Simulation summary

beta-NaFeO2
functional: r2SCAN+U
closest Fe–O contact distance: 1.87 Å
closest Na–O contact distance: 2.29 Å

Np2Se5 (space group P42/nmc)
functional: r²SCAN
nearest-neighbour Se–Se distance: 2.66 Å
closest Np–Se contact distance: 2.96 Å

ScFe4B4 (space group P42/n)
functional: r²SCAN
nearest-neighbour B–B distance: 1.71 Å
closest Fe–B contact distance: 1.99 Å
closest Sc–B contact distance: 2.62 Å

Hf4Ga3 (space group P6/mmm)
functional: r²SCAN
nearest-neighbour Hf–Hf distance: 2.57 Å
nearest-neighbour Ga–Ga distance: 2.65 Å